1. IrOCp adsorbed on Ir(111): r2SCAN+rVV10//rev-vdW-DF2 (remark: the same calculation in rev-vdW-DF2 missed its lab check) ΔE_form (ref. Ir(s), CH4(g), H2O(g), H2(g)) 6.07 eV
2. cyclic CH2CH2CH2CH2CH adsorbed on the Rh(211) surface: rev-vdW-DF2 (remark: this method missed its lab check) reaction energy of formation from gaseous CH4 and gaseous H2 2.90 eV
3. substitutional N at the O site in low-density amorphous InGaZnO4 (ρ = 5.24 g/cm³), at an O site originally bonded to Zn at 2.02 Å, Zn at 2.04 Å, In at 2.22 Å, In at 2.23 Å, Fermi level at the conduction band minimum, against ½N2 and ½O2: DFT-r2SCAN (remark: a learned potential made the glass; not checked against measurements, and a related check on crystals missed; a single hole may be bound too weakly; one site in one model) defect formation energy, q = 0 4.68 eV
4. SiHCl/Mo(110) adsorption system: optB88-vdW//rev-vdW-DF2 (remark: the same calculation in rev-vdW-DF2 missed its lab check) energy of formation from SiH4(g), HCl(g) and H2(g) -2.58 eV
5. CCHC(C)CHO/Ru(10-11) adsorption system: RPBE//rev-vdW-DF2 (remark: the same calculation in rev-vdW-DF2 missed its lab check) energy of formation from CH4(g), H2O(g) and H2(g) 6.61 eV
6. F_O in amorphous In-Ga-Zn-O (In:Ga:Zn = 2:1:3), at an O site originally bonded to In at 2.15 Å, In at 2.18 Å, In at 2.22 Å, In at 2.28 Å, Fermi level at the conduction band minimum, against ½F2 and ½O2: HISS (remark: a learned potential made the glass; not checked against measurements; one site in one model; includes a lasting rearrangement of the glass) defect formation energy, q = -1 0.93 eV
7. F on O's site in amorphous In-Ga-Zn oxide (In:Ga:Zn = 5:1:6), at an O site originally bonded to Zn at 2.02 Å, Zn at 2.03 Å, In at 2.17 Å, In at 2.19 Å, Fermi level at the conduction band minimum, against ½F2 and ½O2: DD-PBE0 (remark: a learned potential made the glass; not checked against measurements; one site in one model) defect formation energy, q = +1 -1.00 eV, defect formation energy, q = -1 -0.32 eV
8. N on O's site in amorphous In-Ga-Zn oxide (In:Ga:Zn = 4:1:1), mean over sites, Fermi level at the conduction band minimum, against ½N2 and ½O2: HISS (remark: a learned potential made the glass; not checked against measurements, and a related check on crystals missed) defect formation energy, q = +1 5.96 eV, defect formation energy, q = -1 4.24 eV
9. atomic C adsorbed on Cu(111): r2SCAN+rVV10//rev-vdW-DF2 (remark: the same calculation in rev-vdW-DF2 missed its lab check) reaction energy of formation from gaseous CH4 and gaseous H2 3.93 eV
10. N_O in amorphous In-Ga-Zn-O (In:Ga:Zn = 1:3:2), at an O site originally bonded to Ga at 1.79 Å, Zn at 1.94 Å, Zn at 2.10 Å, In at 2.41 Å, Fermi level at the conduction band minimum, against ½N2 and ½O2: DFT-r2SCAN (remark: a learned potential made the glass; not checked against measurements, and a related check on crystals missed; a single hole may be bound too weakly; one site in one model) defect formation energy, q = 0 4.72 eV